Calculated properties

1. Ru(0001) (clean surface), O atom (bonded to H and S) of intact adsorbed MeSO3H, surface coverage 0.99 nm⁻²: RPBE ΔSCF on r2SCAN+rVV10 geometries (remark: not checked against measurements; at best metastable, as a reacted form is lower) core-level O 1s binding-energy shift (relative to O bonded to H and S in gaseous MeSO3H, after adding the adsorbate-free surface's work function) -1.76 eV
2. Si(100)-(2×1) with every dimer capped by one OH and one H, the OH groups aligned on one side of the row, O atom (in C3H6O2; bonded to H and C) of reacted EtCOOH (inserted into a surface Si-Si bond), surface coverage 0.85 nm⁻²: HSE06 ΔSCF on r2SCAN+rVV10 geometries (remark: not checked against measurements; other products may be lower) core-level O 1s binding-energy shift (relative to O bonded to H and C in gaseous EtCOOH) -2.86 eV
3. amorphous-phase InGaZnO4, O atom (of a hydroxyl; neighbours Zn at 1.98 Å (which has 5 O), Zn at 2.14 Å (5 O), In at 2.36 Å (6 O); H at 0.967 Å; 0.97 Å from the defect) at interstitial H (charge -1; as a hydroxyl; nearest metals Zn at 2.5 Å, Zn at 2.5 Å, Ga at 2.7 Å, In at 2.9 Å and Ga at 3.0 Å): r2SCAN ΔSCF (remark: a learned potential made the glass; it may ionize in a larger cell; metals trap two of the electrons, and in HSE06 such forms are almost never as stable as charge +1; without the cell's charged background, about 0.2 eV higher per unit of positive charge) EB(O 1s) − ⟨EB(O 1s, defect-free film)⟩ 1.07 eV
4. rutile SnO2 (P42/mnm), vacancy of O next to interstitial H, charge +1, atom: O with 3 Sn at 2.05 to 2.10 Å, 2.6 Å from the defect: PBEsol ΔSCF on r2SCAN geometries (remark: such values missed their lab check; the H fills the vacancy) O 1s core-level shift relative to the perfect crystal 0.53 eV
5. In-Ga-Zn oxide (amorphous, 3:1:1 metal atomic ratio), O atom (neighbours Zn at 1.99 Å (which has 4 O), In at 2.12 Å (6 O), In at 2.16 Å (5 O), In at 2.34 Å (5 O); 2.47 Å from the defect) at interstitial H (charge -1; as H on metal; nearest metals In at 1.9 Å, In at 2.1 Å, In at 2.9 Å, In at 3.2 Å and In at 3.7 Å): LAK ΔSCF on r2SCAN geometries (remark: not checked against measurements; a learned potential made the glass; usually not the lowest form at this charge; includes a lasting rearrangement of the glass; without the cell's charged background, about 0.2 eV higher per unit of positive charge) EB(O 1s) − ⟨EB(O 1s, defect-free film)⟩ -0.55 eV
6. non-crystalline SiO2 on the (010) plane of beta-phase Ga2O3, O atom (bonded to 2 Si at 1.60 Å with an angle of 128°; 6.1 Å into the amorphous SiO2 from the interface) in a stack: PBEsol ΔSCF on HSE06 geometries (remark: atoms' shifts narrowly missed their lab check; one small model of the interface; includes this model's interface dipole) ΔEB(O 1s) relative to the average inside β-Ga2O3 1.16 eV, initial-state part of the O 1s shift (relative to the mean line inside the β-Ga2O3) -0.47 eV, final-state (screening) part of the O 1s shift (relative to the mean line inside the β-Ga2O3) 1.63 eV
7. amorphous In-Ga-Zn oxide (In:Ga:Zn = 1:3:6), O atom (neighbours Ga at 1.91 Å (which has 3 O), Ga at 1.94 Å (4 O), Zn at 2.02 Å (4 O), Zn at 2.04 Å (5 O); 2.7 Å from the defect) at interstitial H (charge -1; as H on metal; nearest metals Ga at 1.6 Å, In at 2.4 Å, Zn at 2.9 Å, Ga at 2.9 Å and Ga at 3.0 Å): r2SCAN ΔSCF (remark: not checked against measurements; a learned potential made the glass; usually not the lowest form at this charge; without the cell's charged background, about 0.2 eV higher per unit of positive charge) EB(O 1s) − ⟨EB(O 1s, defect-free film)⟩ 0.77 eV
8. SiO2/Si0.75Ge0.25(001) stack with the Si0.75Ge0.25 coherently strained to silicon, O atom (bonded to 2 Si at 1.61 to 1.68 Å with an angle of 150°; 2.5 Å from the defect's centre; 0.1 Å into the Si0.75Ge0.25 from the interface) at interstitial H (charge +1; 1.0 Å into the Si0.75Ge0.25 from the interface) in a stack: PBEsol ΔSCF on HSE06 geometries (remark: atoms' shifts narrowly missed their lab check; one small model of the interface; the alloy is an ordered stand-in) O 1s core-level shift (CLS) referenced to the same atom in the defect-free cell 0.80 eV, O 1s chemical shift due to initial-state effects, relative to the same atom in the defect-free system 0.81 eV, final-state (screening) contribution to the O 1s binding energy shift relative to the same atom in the defect-free structure -0.01 eV
9. all-amorphous Al2O3-on-InGaZnO4 stack, O atom (bonded to 3 Al at 1.73 to 1.93 Å; 2.2 Å from the defect's centre; 2.3 Å into the amorphous Al2O3 from the interface) at an O vacancy (charge +2; 0.4 Å into the amorphous Al2O3 from the interface) in a stack: HSE06 ΔSCF (remark: atoms' shifts narrowly missed their lab check; one small model of the interface; includes a wider rearrangement of the stack; atoms move off their sites; the band offset between the layers probably has the wrong sign) ΔEB(O 1s) referenced to the average line position inside the a-InGaZnO4 layer without the defect 1.17 eV
10. Mo(110) (clean surface), O atom (in OH; bonded to H, and to 2 Mo of the surface) of reacted MeSO3H (split into CH3OS (on Mo), O (on Mo) and OH (on Mo)), surface coverage 0.89 nm⁻²: r2SCAN ΔSCF on r2SCAN+rVV10 geometries (remark: not checked against measurements; other products may be lower) core-level O 1s binding-energy shift (relative to O bonded to H and S in gaseous MeSO3H, after adding the adsorbate-free surface's work function) -4.33 eV, initial-state part of the O 1s shift (relative to O bonded to H and S in gaseous MeSO3H, after adding the adsorbate-free surface's work function) -0.52 eV, final-state (screening) part of the O 1s shift (relative to O bonded to H and S in gaseous MeSO3H, after adding the adsorbate-free surface's work function) -3.81 eV
11. baddeleyite (zirconium(IV) oxide), complex of a F atom occupying an O lattice site and a Si atom occupying a Zr lattice site, charge +1, on the O site with 3 Zr at 2.05 to 2.16 Å, atom: O with 1 Si at 1.78 Å and 3 Zr at 2.23 to 2.78 Å, 1.8 Å from the defect: PBEsol ΔSCF on r2SCAN geometries (remark: such values missed their lab check) O 1s core-level shift relative to the same site in the perfect crystal 0.25 eV, O 1s core-level shift with respect to the site-averaged pristine bulk value 0.47 eV
12. amorphous HfO2 on amorphous In3GaZn2O8, O atom (bonded to 3 Hf at 1.99 to 2.61 Å and 1 Ag at 2.35 Å; bonded to the added Ag; 1.2 Å into the amorphous HfO2 from the interface) at interstitial Ag (charge +1; 0.5 Å into the amorphous In3GaZn2O8 from the interface) in a stack: HSE06 ΔSCF (remark: atoms' shifts narrowly missed their lab check; one small model of the interface; includes a wider rearrangement of the stack; atoms move off their sites) O 1s core-level shift (CLS) referenced to the same atom in the defect-free cell 0.34 eV
13. Si(001) with an overlayer of SiO2, O atom (bonded to 1 B at 1.37 Å and 1 Si at 1.65 Å with an angle of 131°; bonded to the added B; 2.0 Å into the amorphous SiO2 from the interface) at a Si dangling bond (backed by three O) with B in place of the Si (charge 0; 3.3 Å into the amorphous SiO2 from the interface) in a stack: PBEsol ΔSCF on HSE06 geometries (remark: atoms' shifts narrowly missed their lab check; one small model of the interface) ΔEB(O 1s) referenced to the average line position inside the a-SiO2 layer without the defect -0.34 eV, O 1s ΔBE (initial-state part, ref. mean BE inside a-SiO2 without the defect) 0.18 eV, core-hole relaxation contribution to the O 1s chemical shift vs. the defect-free a-SiO2 interior average -0.52 eV
14. amorphous Al2O3 on amorphous InGaZn4O7, O atom (bonded to 4 Zn at 1.93 to 2.28 Å; 1.4 Å into the amorphous InGaZn4O7 from the interface) in a stack: r2SCAN ΔSCF on HSE06 geometries (remark: atoms' shifts narrowly missed their lab check; one small model of the interface) O 1s core-level shift with respect to the mean binding energy in the a-InGaZn4O7 interior -0.40 eV
15. amorphous SiO2 on rutile SnO2(101), O atom (bonded to 1 Si at 1.63 Å and 1 Sn at 1.94 Å with an angle of 114°; at the interface) in a stack: r2SCAN ΔSCF on HSE06 geometries (remark: atoms' shifts narrowly missed their lab check; one small model of the interface) core-level O 1s binding-energy shift (relative to the mean line inside the rutile SnO2) 0.94 eV
16. In-Ga-Zn oxide (amorphous, 4:2:3 metal atomic ratio), O atom (neighbours Ga at 1.82 Å (which has 4 O), In at 2.06 Å (5 O), Zn at 2.11 Å (5 O)), melt-quench model no. 6, without defects: HSE06 ΔSCF on r2SCAN geometries (remark: not checked against measurements; a learned potential made the glass) EB(O 1s) − ⟨EB(O 1s, defect-free film)⟩ -0.43 eV
17. TiN(001)/a-HfO2/TiN(001) stack with 5.2 extra O atoms per nm², O atom (bonded to 2 Hf at 1.95 to 1.96 Å with an angle of 141°; 4.5 Å into the amorphous HfO2 from the electrode's outer plane) in a stack: r2SCAN ΔSCF (remark: atoms' shifts narrowly missed their lab check; one small model of the interface; the stack has a lower, rebuilt form; the shift's zero is unsure by a few tenths of an eV) O 1s BE shift (reference: mean peak position in amorphous HfO2, 3–5.5 Å from the metal) -0.61 eV
18. W(001)/Hf0.5Zr0.5O2/W(001) heterostructure with Hf0.5Zr0.5O2 in the orthorhombic phase, O atom (bonded to 1 W at 2.00 Å and 3 Zr at 2.12 to 2.44 Å; 1.9 Å into the orthorhombic Hf0.5Zr0.5O2 from the electrode's outer plane that the polarization points away from) in a stack: PBEsol ΔSCF on r2SCAN geometries (remark: atoms' shifts narrowly missed their lab check; one small model of the interface; the shift's zero is unsure by a few tenths of an eV) ΔBE(O 1s) vs. the o-Hf0.5Zr0.5O2 mean at 3–5.5 Å from the metal -0.25 eV, initial-state part of the O 1s shift (relative to the mean line 3 to 5.5 Å from the metal in the orthorhombic Hf0.5Zr0.5O2) 0.45 eV, final-state (screening) part of the O 1s shift (relative to the mean line 3 to 5.5 Å from the metal in the orthorhombic Hf0.5Zr0.5O2) -0.70 eV
19. In-Ga-Zn oxide (amorphous, 10:1:1 metal atomic ratio), O atom (neighbours Ga at 1.85 Å (which has 4 O), In at 2.04 Å (5 O), In at 2.22 Å (5 O); 2.87 Å from the defect) at an O vacancy (charge +2; the missing O was bonded to 3 In; nearest metals In at 2.3 Å, In at 2.5 Å, In at 3.0 Å, In at 3.2 Å and In at 3.5 Å): LAK ΔSCF on r2SCAN geometries (remark: not checked against measurements; a learned potential made the glass; without the cell's charged background, about 0.2 eV higher per unit of positive charge) EB(O 1s) − ⟨EB(O 1s, defect-free film)⟩ 0.67 eV
20. In-Ga-Zn oxide (amorphous, 5:1:6 metal atomic ratio), O atom (neighbours Ga at 1.85 Å (which has 4 O), Zn at 2.03 Å (4 O), In at 2.13 Å (5 O); 3.26 Å from the defect) at an O vacancy (charge +2; the missing O was bonded to 3 In; nearest metals In at 2.3 Å, In at 2.5 Å, In at 3.0 Å, In at 3.2 Å and In at 3.3 Å): r2SCAN ΔSCF (remark: not checked against measurements; a learned potential made the glass; includes a lasting rearrangement of the glass; without the cell's charged background, about 0.2 eV higher per unit of positive charge) EB(O 1s) − ⟨EB(O 1s, defect-free film)⟩ -0.05 eV
21. amorphous HfO2 on amorphous Al2O3, O atom (bonded to 1 Al at 1.74 Å and 2 Hf at 1.99 to 2.76 Å; 3.2 Å from the defect's centre; 1.3 Å into the amorphous Al2O3 from the interface) at an O vacancy (charge -2; 0.5 Å into the amorphous Al2O3 from the interface) in a stack: PBEsol ΔSCF on HSE06 geometries (remark: atoms' shifts narrowly missed their lab check; one small model of the interface; the band offset between the layers probably has the wrong sign) ΔEB(O 1s) referenced to the average line position inside the a-HfO2 layer without the defect -0.29 eV, O 1s ΔBE (initial-state part, ref. mean BE inside a-HfO2 without the defect) -0.52 eV, core-hole relaxation contribution to the O 1s chemical shift vs. the defect-free a-HfO2 interior average 0.23 eV
22. amorphous In-Ga-Zn oxide (In:Ga:Zn = 1:3:2), O atom (neighbours In at 2.11 Å (which has 5 O), Ga at 2.12 Å (5 O), Zn at 2.18 Å (5 O), In at 2.24 Å (3 O); 2.36 Å from the defect) at an O vacancy holding one H (charge -1; as H on metal; the missing O was bonded to 2 In, 1 Ga and 1 Zn; nearest metals In at 2.0 Å, In at 2.2 Å, Ga at 2.2 Å, Zn at 2.3 Å and Ga at 3.5 Å): HSE06 ΔSCF on r2SCAN geometries (remark: not checked against measurements; a learned potential made the glass; metals trap two of the electrons, and in HSE06 such forms are almost never as stable as charge +1; without the cell's charged background, about 0.2 eV higher per unit of positive charge) EB(O 1s) − ⟨EB(O 1s, defect-free film)⟩ -1.11 eV
23. Si(001) with an overlayer of Al2O3, O atom (bonded to 4 Al at 1.82 to 2.29 Å; 5.4 Å into the amorphous Al2O3 from the interface) in a stack: r2SCAN ΔSCF on HSE06 geometries (remark: atoms' shifts narrowly missed their lab check; one small model of the interface) O 1s core-level shift with respect to the mean binding energy in the a-Al2O3 interior 0.48 eV
24. low-cristobalite SiO2 (101) facet terminated by single silanols at 4.9/nm², O atom (in CH3O3S; bonded to S) of the adsorbed product of the step OH* + MeSO3H → O3SMe* + H2O, surface coverage 0.61 nm⁻²: HSE06 ΔSCF on r2SCAN+rVV10 geometries (remark: not checked against measurements; the product may have lower forms) O 1s XPS chemical shift from O bound to S in gas-phase methanesulfonic acid (MSA) -0.19 eV
25. wurtzite ZnO (P63mc), F on O's site next to Na on Zn's site, charge 0, atom: O with 3 Zn at 1.91 to 1.92 Å and 1 Na at 2.16 Å, 2.2 Å from the defect: HSE06 ΔSCF on r2SCAN geometries (remark: such values missed their lab check) O 1s core-level shift relative to the perfect crystal -0.75 eV
26. Si(001)/nitrided SiO2/HfO2 stack, O atom (bonded to 2 Si at 1.64 to 1.69 Å with an angle of 144°; 3.4 Å from the defect's centre; 1.2 Å into the amorphous SiO2 from the Si/SiO2 interface at the channel's lower face) at a Si dangling bond (backed by three Si) (charge 0; spin moment 1 μB; 0.5 Å into the Si from the Si/SiO2 interface at the channel's lower face) in a stack: r2SCAN ΔSCF on HSE06 geometries (remark: atoms' shifts narrowly missed their lab check; one small model of the interface; the mean of any spin-split line) O 1s core-level shift (CLS) referenced to the mean binding energy within the a-SiO2 on the channel's upper side in the absence of the defect -0.23 eV
27. amorphous In-Ga oxide (In:Ga = 1:1), O atom (of a hydroxyl; neighbours In at 2.07 Å (which has 4 O), In at 2.18 Å (5 O); H at 0.981 Å; 0.98 Å from the defect) at interstitial H (charge +1; as a hydroxyl; nearest metals In at 2.6 Å, In at 2.7 Å, Ga at 2.8 Å, In at 2.8 Å and Ga at 2.9 Å): HSE06 ΔSCF on r2SCAN geometries (remark: a learned potential made the glass; without the cell's charged background, about 0.2 eV higher per unit of positive charge) EB(O 1s) − ⟨EB(O 1s, defect-free film)⟩ 1.34 eV
28. HfO2 on Ga-terminated GaAs(001), O atom (bonded to 4 Hf at 2.08 to 2.31 Å; 2.8 Å into the amorphous HfO2 from the interface) in a stack: r2SCAN ΔSCF on HSE06 geometries (remark: atoms' shifts narrowly missed their lab check; one small model of the interface) O 1s core-level shift with respect to the mean binding energy in the a-HfO2 interior 0.17 eV
29. orthorhombic Hf0.5Zr0.5O2(100) film on an amorphous Al2O3 substrate, O atom (bonded to 2 Al at 1.77 to 1.94 Å, 1 Zr at 2.13 Å and 1 Hf at 2.33 Å; 0.1 Å into the amorphous Al2O3 from the interface) in a stack: PBEsol ΔSCF on HSE06 geometries (remark: atoms' shifts narrowly missed their lab check; one small model of the interface; the alloy is an ordered stand-in; includes this model's interface dipole) ΔBE(O 1s) vs. the o-Hf0.5Zr0.5O2 interior mean 0.27 eV, initial-state part of the O 1s shift (relative to the mean line inside the orthorhombic Hf0.5Zr0.5O2) -0.33 eV, final-state (screening) part of the O 1s shift (relative to the mean line inside the orthorhombic Hf0.5Zr0.5O2) 0.60 eV
30. Ir(111), with a quarter layer of O in fcc hollows (2×2), O atom (bonded to H and C, and to Ir of the surface; donating an H bond to O) of intact adsorbed EtOH, coverage 0.98 per nm²: RPBE ΔSCF on r2SCAN+rVV10 geometries (remark: not checked against measurements) core-level O 1s binding-energy shift (relative to O bonded to H and C in gaseous EtOH, after adding the adsorbate-free surface's work function) -0.54 eV
31. β-trisilicon tetranitride, complex of an O interstitial and an O interstitial, charge 0, on the N site with 3 Si at 1.73 to 1.74 Å, atom: O with 2 Si at 1.61 to 1.71 Å, part of the defect: PBEsol ΔSCF on r2SCAN geometries (remark: such values missed their lab check) O 1s binding energy minus that of oxygen substituting for nitrogen in charge state +1 -2.99 eV
32. clean (0001) surface of hexagonal La2O3, surface O atom (bonded to 5 La; 2.0 Å below the adsorbate-free surface's top heavy atom) beside the adsorbed product of the step HfCl4 → HfCl3* + Cl*, surface coverage 0.83 nm⁻²: r2SCAN ΔSCF on r2SCAN+rVV10 geometries (remark: its lab check passed, but had no case like this; the substrate's O line converged slowly; the product may have lower forms; a little less sure, as it converged slowly) ΔEB(O 1s) relative to the substrate line -0.17 eV, screening component of the substrate-referenced oxygen 1s binding-energy shift -0.06 eV